{"formula": "ordered Ga0.8Al0.2As", "sg": "Imm2", "xc": "r²SCAN", "average electron effective mass [mₑ]": 0.07}